At the RPBE at r²SCAN's lattice level, the H$_{\mathrm{i}}$–C$_{\mathrm{O}}$ pair in baddeleyite-type HfO$_2$ (charge +3, at a 3-fold site of O, C1 symmetry) shows a C-H bond distance at the defect site of 1.087 Å.